DFT results

Ni2In3 [P-3m1, trigonal], under biaxial strain of -2% in the (0001) plane by PBE → lattice constant a 4.343 Å, lattice constant c 5.438 Å, density 8.633 g/cm³, mean distance to the nearest neighbour 2.654 Å, shortest distance from Ni to its first shell of neighbours 2.625 Å, longest distance from Ni to its first shell of neighbours 2.950 Å; vs observed: unstrained Ni2In3 (δ', D5_13, P-3m1): a = 4.39, c = 5.3 Å
CsAuCuCl3 [Ama2, orthorhombic], +0.8% uniaxial strain parallel to [100] by PBE → lattice constant a 5.981 Å, lattice constant b 14.00 Å, lattice constant c 9.205 Å, density 4.306 g/cm³, mean distance to the nearest neighbour 2.549 Å, shortest distance from Cu to its first shell of neighbours 2.263 Å
Mg3Zn5O8 [P3m1, trigonal], +1% uniaxial strain parallel to [1-100] by PBEsol → lattice constant a 3.277 Å, lattice constant c 20.60 Å, density 4.606 g/cm³, mean distance to the nearest neighbour 1.975 Å, shortest distance from Zn to its first shell of neighbours 1.976 Å, longest distance from Zn to its first shell of neighbours 1.992 Å
MoRe3S4Te4 [R3m, rhombohedral] by r2SCAN → lattice constant a 7.141 Å, lattice constant c 17.84 Å, density 8.176 g/cm³, mean distance to the nearest neighbour 2.495 Å